Calculated properties

An O atom (neighbours Ga at 1.88 Å (which has 4 O), Ga at 1.95 Å (5 O), Zn at 2.03 Å (4 O), In at 2.14 Å (5 O)) in amorphous InGaZnO4 (defect-free, quenched sample 8, 1 eV broadening, energy scale calibrated to ZnO's measured peak) was studied in r2SCAN with half a core hole (remark: such values missed their lab check; a learned potential made the glass), where its onset energy of the oxygen K-edge NEXAFS spectrum at the 0.25 Mb level equals 533.04 eV, its centre of gravity of the oxygen K-edge X-ray absorption spectrum over 528–548 eV equals 539.25 eV and its energy of the sole O K-edge XANES peak equals 538.3 eV.